DFT results

We ran rev-vdW-DF2 on Co(CO)3(NO) adsorbed on Co/Si-terminated CoSi(100) precovered with 12.8 H per nm² (1.17 nm² cell) (remark: the layer rearranges into a higher form than its reference, and a lower one may exist; an adsorbed state may be short-lived; it may split as it lands) and found that its shortest interfacial O–Co bond, adsorbate O to surface Co is 2.10 Å, its longest Co-C bond length in the adsorbate is 2.06 Å, its longest C-O bond length in the adsorbate is 1.18 Å, its internal Co-N bond length of the adsorbate is 1.98 Å and its internal N-O bond length of the adsorbate is 1.50 Å.